Formula & Space group & System & Functional & Remark & Result \\
\hline
ScSiSe3 & R-3 & - & DFT (r2SCAN) & - & hole mass (harmonic mean over directions) 2.196 m_e \\
Al$_{2}$TaSr$_{3}$O$_{9}$ & P-3m1, no. 164 & - & hybrid DFT (HSE06) & - & density of states within about 0.4 eV of the Fermi level 0.293 states/eV per atom \\
RuBi$_{2}$CaO$_{6}$ & R3, no. 146 & neutral bismuth vacancy defect (site 1 of 2), 30-atom cell & hybrid DFT (HSE06) & - & density of states within about 0.4 eV of the Fermi level 0.001 states/eV per atom; net spin moment of the cell 9 μB; largest spin moment on one atom 1.848 μB \\
InSrBa$_{2}$ & P4mm, no. 99 & neutral carbon interstitial, 32-atom cell, from the pure elements & hybrid DFT (HSE06) & doubtful: it includes the strain energy of another functional's geometry & formation energy 1.15 eV \\
trirutile VTa$_{2}$O$_{6}$ & - & gallium incorporated on the vanadium sublattice, 1 in 4 & DFT (r2SCAN) & not the ground state & substitution energy 2.57 eV \\
Sn$_{4}$CuCo & P4/mmm, no. 123 & (1 0 1)-oriented surface, 10.8 Å film & HSE12s & - & calculated band gap 0.00 eV \\
Pb3 S1 Se1 Te1 & #11 & - & DFT (r2SCAN) & - & volume 34.7 Å³/atom \\
Sn$_{2}$Ni & Pnma, no. 62 & (0 1 0)-oriented surface, 4.0 Å film & hybrid DFT (HSE06) & doubtful: it includes the strain energy of another functional's geometry & surface energy 0.87 J/m2 \\
ZrTiIr & C2/m & Y substituting for Zr, 1 in 12 & DFT-PBEsol & doubtful: it relaxed to a cell whose proportions differ from the given one's by over 8% & substitution energy 0.46 eV \\
MgScPd4Sn2 & R-3m & (11-20) surface, 6.8 Å film & r²SCAN+SOC & doubtful & density of states within about 0.2 eV of the Fermi level 0.479 states/eV per atom \\
Pt$_{2}$Ca$_{3}$Ge$_{3}$ & P2$_{1}$/m, no. 11 & - & DFT (r2SCAN) & - & density of states within about 0.4 eV of the Fermi level 0.468 states/eV per atom \\
BiYBa & I4/mmm, no. 139 & (0 0 1)-oriented surface, 9.1 Å film & DFT (LDA) & - & calculated band gap 0.00 eV \\